compound & case & method & remark & relative energy (vs. this slab's lowest-energy structure found) [meV per cation] \\
\hline
unsupported 6-cation-layer Hf0.5Zr0.5O2 (110) slab cleaved from the tetragonal P42/nmc phase & Miller indices referred to a 3.6 × 3.6 × 5.2 Å cell, alternating Hf and Zr planes, 2 NH3 adsorbed per 26 Å² cell on each surface & r²SCAN+rVV10 & not checked against measurements; it may have no barrier to the lower form; only metastable & 201 \\